Calculated properties

crystal & space group & system & method & result & lab value \\
\hline
C54 TiSi2 & Fddd & (001) surface, 6.3 Å film & DFT (LDA) & work function 3.99 eV & TiSi2 (Fddd): work function = 3.95 eV \\
ordered Ge$_{0.75}$Si$_{0.25}$ & P$\bar{4}$m2, no. 115 & neutral missing Si atom, calculated in a cell of 32 atoms & AM05 & net spin moment of the cell 0.004 μB; largest spin moment on one atom 0.000 μB & - \\